Calculated properties

SnO (tin(II) oxide) (No. 31); rVV10; energy relative to the Cmce phase: -41.11 meV atom⁻¹
stishovite (silicon(IV) oxide) (No. 136); MACE-MPA-0 (machine-learned potential); energy relative to the Cmce phase: 197.8 meV atom⁻¹
elemental bismuth-V; PBE+D3(BJ) (remark: doubtful: it includes the strain energy of another functional's geometry); energy relative to the Cmce phase: 41.82 meV atom⁻¹